Calculated properties

We ran r2SCAN+rVV10 on the reaction Ru(CO)3(tmm·H)* + H2 → Ru(CO)2(tmm·H)(H2)* + CO on O-Ru(CO)3(tmm·H)* on amorphous TiO2 (4.1 OH nm⁻²) formed by chemisorption of Ru(tmm)(CO)3 at a surface O-H site (cell footprint 1.46 nm²) (remark: not checked against measurements; a lower path may exist; one patch of a glass that a learned potential made) and found that its barrier height measured from the adsorbed state is 1.59 eV and its ETS − E(separated reactants) is 1.48 eV.